First-principles data

[r2SCAN+U] trigonal MgMnTeO6 (space group P312): elastic constant (C11) = 322 GPa, elastic constant (C12) = 117 GPa, elastic constant (C13) = 63.5 GPa, elastic constant (C33) = 169 GPa, elastic constant (C44) = 58.4 GPa, elastic constant (C15) = 7.4 GPa
[r2SCAN] monoclinic La3Mg7Sn4 (space group C2/m) (remark: metallic, and in good metals electrons carry most of the heat): bulk over shear modulus = 1.49, longitudinal sound speed = 4.49 km/s, transverse sound speed = 2.67 km/s, mean sound speed = 2.96 km/s, Debye temperature = 297 K, minimum lattice thermal conductivity = 0.62 W/(m K)
[r2SCAN] monoclinic TaNbMo3 (space group C2/m): states at Fermi level with spin-orbit coupling = 0.50 per eV per atom
[r2SCAN] CaRu2Sb2 (space group I4/mmm): resistivity times mean free path along worst axis = 26.5 ×10⁻¹⁶ Ω m²
[r2SCAN+rVV10] orthorhombic AuSn3Sb2 (space group Immm): permittivity at 633 nm (ε1) = -31, permittivity at 633 nm (ε2) = 24
[r2SCAN+U+rVV10] monoclinic CsMgVBr6 (space group C2): field gradient Vzz (Cs) = -6.83 ×10²¹ V/m², field gradient's asymmetry (Cs) = 0.03, quadrupole coupling size (Cs) = 0.567 MHz, highest NQR line (Cs) = 0.121 MHz, field gradient Vzz (Mg) = 0.138 ×10²¹ V/m², field gradient's asymmetry (Mg) = 0.57
[HSE06] KU3O9 (space group Cmmm): calculated band gap = 2.80 eV
[r2SCAN] orthorhombic Ca2Pd5Zn4 (space group Fmmm): quadrupole coupling size (Zn) = 21.8 MHz, highest NQR line (Zn) = 6.39 MHz
[r2SCAN] monoclinic La2NiSn2 (space group C2/m): calculated band gap = 0.00 eV
[r2SCAN] orthorhombic Sm3Zn11 (space group Immm): mean Bader charge (Sm) = 1.44 e, mean Bader charge (Zn) = -0.39 e
[r2SCAN] tetragonal V5GeSi2 (space group I4/mcm): interband ε2 (0.5 eV) = 72, interband ε2 (0.75 eV) = 56, interband ε2 (1 eV) = 41, interband ε2 (1.25 eV) = 29, interband ε2 (1.5 eV) = 25, interband ε2 (2 eV) = 20
[HSE06] chalcopyrite-type AgFeS2: calculated least direct gap = 2.12 eV
[r2SCAN] tetragonal CaY3Zn2 (space group P4/mmm): site moments (Ca) = 0.11 μB
[r2SCAN+rVV10] monoclinic Mg(H2PO4)2·2H2O (space group P21/c): bulk modulus = 52 GPa
[HSE06] cubic MgZrF6: calculated least direct gap = 9.15 eV, calculated band gap with spin-orbit coupling = 9.11 eV
[r2SCAN] monoclinic Tm5Ir2 (space group C2/c): formation energy = -0.80 eV/atom
[r2SCAN+rVV10] orthorhombic Y5Bi2Sb2 (space group Cmce): nearest neighbours (Y–Sb) = 3.08 Å, nearest neighbours (Y–Bi) = 3.11 Å
[r2SCAN+U+rVV10] monoclinic Mg2FeI6 (space group C2/m): sizes of spin moments (with spin-orbit coupling, Fe) = 3.66 μB
[r2SCAN+rVV10] RbPaPo3 (space group P63/mmc): plasma frequency = 0.60 eV, rms Fermi velocity = 1.99 ×10⁵ m/s, resistivity times mean free path = 344 ×10⁻¹⁶ Ω m², lowest plasma frequency = 0.52 eV, highest plasma frequency = 0.63 eV, resistivity times mean free path along best axis = 297 ×10⁻¹⁶ Ω m²
[r2SCAN] tetragonal Ta4BAs (space group P4/mcc): quadrupole coupling size (B) = 1.14 MHz, highest NQR line (B) = 0.570 MHz, field gradient Vzz (As) = 16.2 ×10²¹ V/m², field gradient's asymmetry (As) = 0.00, quadrupole coupling size (As) = 122 MHz, highest NQR line (As) = 60.9 MHz
[r2SCAN+rVV10] triclinic Ga2Br2Cl (space group P-1): mean Bader charge (Ga) = 0.83 e, mean Bader charge (Br) = -0.53 e, mean Bader charge (Cl) = -0.59 e
[r2SCAN] hexagonal CaPd3PtB (space group P6/mmm): states at Fermi level with spin-orbit coupling = 0.31 per eV per atom
[r2SCAN+U] monoclinic NaVO2 (space group C2/m): magnetic moment = 0.00 μB/atom
[r2SCAN] orthorhombic TaRuSi (space group Ima2): interband ε2 (3 eV) = 21, interband ε2 (5 eV) = 11